RPBE ΔSCF on r2SCAN+rVV10 geometries gives a C atom (in C14H17Ru; bonded to 2 H and 2 C; one of 2 alike) of the adsorbed product of the step Ru(EtCp)2 → C14H17Ru* + H* (Ru(EtCp)2 dissociates at a C-H bond of an ethyl's CH3) on Ru(0001), with a quarter layer of O in hcp hollows (2×2) (coverage 0.99 per nm²) (remark: its lab check passed, but had no case like this; the product may have lower forms) a core-level C 1s binding energy (from the Fermi level, calibrated to one measured line) of 284.79 eV. r2SCAN ΔSCF on r2SCAN+rVV10 geometries predicts that a C atom (in C8H25N4Sn; bonded to 3 H and N; one of 8 alike) of reacted Sn(NMe2)4 (turned into C8H25N4Sn (with H from the slab, on Hf and O)) on a-HfO2 functionalized with OH at 6.7 groups/nm² (θ = 0.84 nm⁻²) (remark: its lab check passed, but had no case like this; one small patch, and a learned potential made the glass; other products may be lower) has a core-level C 1s binding energy (from the vacuum level of the adsorbate-free surface, calibrated to one measured line) of 290.39 eV. r2SCAN ΔSCF on r2SCAN+rVV10 geometries gives a C atom (bonded to H, O and C, and to 2 Mo of the surface) of intact adsorbed butanal on bare Mo(110) (coverage 0.89 per nm²) (remark: its lab check passed, but had no case like this) a core-level C 1s binding energy (from the Fermi level, calibrated to one measured line) of 285.50 eV. PBEsol ΔSCF on r2SCAN+rVV10 geometries predicts that a C atom (in C4H10Al; bonded to 3 H and C; 2.7 Å above the adsorbate-free surface's top heavy atom) of the adsorbed product of the step O-H* + AlEt3 → O-AlEt2* + C2H6 on α-cristobalite SiO2(101) slab with single (Q3) silanols at a coverage of 4.9 nm⁻² (θ = 0.61 nm⁻²) (remark: its lab check passed, but had no case like this; the product may have lower forms) has a core-level C 1s binding energy (from the vacuum level of the adsorbate-free surface, calibrated to one measured line) of 289.93 eV. HSE06 ΔSCF on r2SCAN+rVV10 geometries gives a C atom (in C5HF6O2; bonded to O and 2 C; one of 2 alike) of reacted hexafluoroacetylacetone (enol) (split into C5HF6O2 (on In and Zn) and H (on O)) on bare a-InGaZnO4 (θ = 0.86 nm⁻²) (remark: its lab check passed, but had no case like this; one small patch, and a learned potential made the glass; other products may be lower; less sure, as electrons probably drifted into a level that the hole pulls down) a core-level C 1s binding energy (from the vacuum level of the adsorbate-free surface, calibrated to one measured line) of 293.89 eV. HSE06 ΔSCF on r2SCAN+rVV10 geometries gives a C atom (in C2H5; bonded to 3 H and C; one of 2 alike) of reacted AlEt3 (split into C2H5Al (on O) and 2 × C2H5 (on Al)) on bare α-Al2O3(0001) (coverage 0.73 per nm²) (remark: its lab check passed, but had no case like this; other products may be lower) a core-level C 1s binding energy (from the vacuum level of the adsorbate-free surface, calibrated to one measured line) of 288.71 eV. PBEsol ΔSCF on r2SCAN+rVV10 geometries gives a C atom (bonded to H and 2 C; one of 4 alike) of intact adsorbed benzotriazole on bare Cu(111) (coverage 1.14 per nm²) (remark: its lab check passed, but had no case like this) a core-level C 1s binding energy (from the Fermi level, calibrated to one measured line) of 284.55 eV. HSE06 ΔSCF on r2SCAN+rVV10 geometries gives a surface C atom (bonded to O and 3 Si; 2.2 Å below the adsorbate-free surface's top heavy atom) beside reacted F2 (split into F (on Si) and HF (with H from the slab, with no bond to the surface)) on (0001) surface of 4H-SiC with every top-layer Si atom terminated by a single OH (θ = 1.02 nm⁻²) (remark: an idealized termination; other products may be lower) a core-level C 1s binding energy (from the vacuum level of the adsorbate-free surface, calibrated to one measured line) of 289.23 eV and a core-level C 1s binding-energy shift (relative to the substrate's own line) of 1.38 eV. r2SCAN ΔSCF on r2SCAN+rVV10 geometries gives a C atom (bonded to O and Mo; one of 5 alike) of intact adsorbed Mo(CO)6 on bare (-111) surface of monoclinic ZrO2 (θ = 0.75 nm⁻²) (remark: its lab check passed, but had no case like this) a core-level C 1s binding energy (from the vacuum level of the adsorbate-free surface, calibrated to one measured line) of 291.97 eV. PBEsol ΔSCF on r2SCAN+rVV10 geometries gives a C atom (in C5H7O2, which has no bond to the surface; bonded to H and 2 C) of reacted acetylacetone (enol) (split into C5H7O2 (with no bond to the surface) and H (on N)) on β-Si3N4(0001) with 6.0 NH2 and 6.0 NH per nm² (coverage 0.67 per nm²) (remark: its lab check passed, but had no case like this; other products may be lower) a core-level C 1s binding energy (from the vacuum level of the adsorbate-free surface, calibrated to one measured line) of 287.77 eV. HSE06 ΔSCF on r2SCAN+rVV10 geometries predicts that a C atom (bonded to 2 H, N and C; one of 6 alike) of gaseous (tert-butylimido)tris(diethylamido)tantalum (Ta(NtBu)(NEt2)3) (free molecule) (remark: its lab check passed, but lacked some of these elements) has a core-level C 1s binding energy (from the vacuum level, calibrated to one measured line) of 290.73 eV and a core-level C 1s binding-energy shift (relative to C bonded to 4 H in gaseous CH4) of -0.11 eV. r2SCAN ΔSCF on r2SCAN+rVV10 geometries gives a C atom (in C2H5Al; bonded to 2 H, C and Al) of the adsorbed product of the step N-H* + N-AlEt2* → (N)2AlEt* + C2H6 (earlier: AlEt3 monomer binds at N-H and loses Et as C2H6) on AlN(10-10) with 1 ML of NH2 on Al and 1 ML of H on N (1 ML = one per top-layer atom of that element) (θ = 1.08 nm⁻²) (remark: its lab check passed, but had no case like this; the product may have lower forms) a core-level C 1s binding energy (from the vacuum level of the adsorbate-free surface, calibrated to one measured line) of 287.94 eV. HSE06 ΔSCF on r2SCAN+rVV10 geometries gives a C atom (bonded to 2 H, O and C; one of 5 alike) of gaseous pentaethoxotantalum (Ta(OEt)5) (free molecule) (remark: its lab check passed, but lacked some of these elements) a core-level C 1s binding energy (from the vacuum level, calibrated to one measured line) of 291.72 eV and a core-level C 1s binding-energy shift (relative to C bonded to 4 H in gaseous CH4) of 0.88 eV. PBEsol ΔSCF on r2SCAN+rVV10 geometries predicts that a C atom (bonded to 3 H and C) of intact adsorbed acetic acid on bare RuAl(110) surface (θ = 1.00 nm⁻²) (remark: its lab check passed, but had no case like this) has a core-level C 1s binding energy (from the Fermi level, calibrated to one measured line) of 285.07 eV. PBEsol ΔSCF on r2SCAN+rVV10 geometries gives a C atom (bonded to 3 H and N; one of 6 alike) of intact adsorbed ZrCp(NMe2)3 on bare Si(100) slab with p(2×2) dimer buckling (θ = 0.85 nm⁻²) (remark: its lab check passed, but had no case like this; partly dissociated, with a bond stretched by over 18%) a core-level C 1s binding energy (from the vacuum level of the adsorbate-free surface, calibrated to one measured line) of 291.17 eV. HSE06 ΔSCF on r2SCAN+rVV10 geometries gives a C atom (in C2H6N; bonded to 3 H and N; one of 2 alike) of the adsorbed product of the step Ge-H* + SiMe3(NMe2) → Ge-NMe2* + SiHMe3 on germanium (100) surface in the 2×1 reconstruction with one hydrogen atom bonded to each dimer atom (θ = 0.78 nm⁻²) (remark: the product may have lower forms) a core-level C 1s binding energy (from the vacuum level of the adsorbate-free surface, calibrated to one measured line) of 289.92 eV. PBEsol ΔSCF on r2SCAN+rVV10 geometries gives a C atom (bonded to O and Co, and to 3 Ir of the surface) of intact adsorbed CoCp(CO)2 on bare Ir(111) surface (θ = 0.98 nm⁻²) (remark: its lab check passed, but had no case like this; partly dissociated, with a bond stretched by over 18%; at best metastable, as a reacted form is lower) a core-level C 1s binding energy (from the Fermi level, calibrated to one measured line) of 285.32 eV. RPBE ΔSCF on r2SCAN+rVV10 geometries gives a C atom (in C4H10Ga; bonded to 3 H and C; one of 2 alike) of reacted GaEt3 (split into C4H10Ga (on Al and Ni) and C2H5 (on Al and Ni)) on bare NiAl(110) (coverage 1.08 per nm²) (remark: its lab check passed, but had no case like this; other products may be lower) a core-level C 1s binding energy (from the Fermi level, calibrated to one measured line) of 284.59 eV. r2SCAN ΔSCF on r2SCAN+rVV10 geometries predicts that a C atom (bonded to 3 H and Al, and to Rh of the surface) of intact adsorbed AlMe2(OiPr) on bare Rh(111) surface (θ = 1.01 nm⁻²) (remark: its lab check passed, but had no case like this; partly dissociated, with a bond stretched by over 18%; at best metastable, as a reacted form is lower) has a core-level C 1s binding energy (from the Fermi level, calibrated to one measured line) of 283.62 eV. r2SCAN ΔSCF on r2SCAN+rVV10 geometries gives a C atom (bonded to 3 H and Si; one of 3 alike) of intact adsorbed trimethyl(pyrrolidino)silane on bare TiN(100) surface (θ = 0.86 nm⁻²) (remark: its lab check passed, but had no case like this; the hole is probably overscreened in this small cell) a core-level C 1s binding energy (from the Fermi level, calibrated to one measured line) of 285.68 eV. HSE06 ΔSCF on r2SCAN+rVV10 geometries gives a C atom (in C2H5O3Zn; bonded to 2 H, O and C) of the adsorbed product of the step O-ZnEt* + O3 → O-Zn(OOOEt)* (earlier: ZnEt2 binds at O-H and loses Et as C2H6) on hydroxylated w-ZnO(0001) with a bridging OH coverage of 5.6 nm⁻² (θ = 0.92 nm⁻²) (remark: its lab check passed, but had no case like this; the slab has an unscreened polarization field; the slab's own field lowers the top's lines by roughly 0.2 eV against the substrate's; the product may have lower forms) a core-level C 1s binding energy (from the vacuum level of the adsorbate-free surface, calibrated to one measured line) of 289.85 eV.